First-principles data

Task: estimate the HISS result for a Ge vacancy near the interface of SiO2 on Si0.5Ge0.5(001) strained to Si (9.0 Å into the Si0.5Ge0.5 from interface 2, at a site bonded to 2 Ge + 2 Si) (remark: one site in one model; a nearby site is lower; a lower state of another sort isn't counted; not converged with the cell's size; the same calculation in HSE06 missed its lab check).
Answer: transition level above valence band of Si0.5Ge0.5 (0/-1) 0.39 eV and transition level above valence band of Si0.5Ge0.5 (-1/-2) 0.69 eV

Q: What does r2SCAN give for the H interstitial near the interface between HfO2/SiO2 and Si0.5Ge0.5(001) strained to Si (0.6 Å into the amorphous SiO2 from interface 1, the upper (001) face of Si0.5Ge0.5 against SiO2, bonded to 1 Ge + 1 Si at charge +1, bonded to 1 Si at charge -1) (remark: one site in one model; its rebonding leaves an atom further out short of a bond; the same calculation in HSE06 missed its lab check)?
A: The transition level above valence band of Si0.5Ge0.5 (0/-1) is 0.19 eV.

Task: estimate the r2SCAN result for a Ge vacancy with added 3 H near the interface of pseudomorphic Si0.5Ge0.5 on Si(001) (3.5 Å deep in Si0.5Ge0.5, measured from interface 1) (remark: one site in one model; the same calculation in HSE06 missed its lab check).
Answer: transition level above valence band of Si0.5Ge0.5 (0/-1) 0.11 eV